| Formula | Case | Method | Remark | Core-level In 3d binding-energy shift (relative to its element's mean in the defect-free film, mean over 5 sites where that is In) [eV] | Core-level In 3d binding-energy shift (relative to its element's mean in the defect-free film, lowest of 5 sites where that is In) [eV] | Core-level In 3d binding-energy shift (relative to its element's mean in the defect-free film, highest of 5 sites where that is In) [eV] | Core-level Zn 2p binding-energy shift (relative to its element's mean in the defect-free film, mean over 10 sites where that is Zn) [eV] | Core-level Zn 2p binding-energy shift (relative to its element's mean in the defect-free film, lowest of 10 sites where that is Zn) [eV] | Core-level Zn 2p binding-energy shift (relative to its element's mean in the defect-free film, highest of 10 sites where that is Zn) [eV] |
|---|---|---|---|---|---|---|---|---|---|
| non-crystalline In–Ga–Zn oxide with [In]:[Ga]:[Zn] = 5:1:3 | nearest metal to an H on metal at an O vacancy holding one H (charge -1; with two electrons trapped on metals) | HSE06 ΔSCF on r2SCAN geometries | not checked against measurements; a learned potential made the glass; without the cell's charged background, about 0.2 eV higher per unit of positive charge; most sites may ionize in a larger cell; most sites are probably less stable than at charge +1 | -0.18 | -0.48 | 0.07 | -0.15 | -0.65 | 0.72 |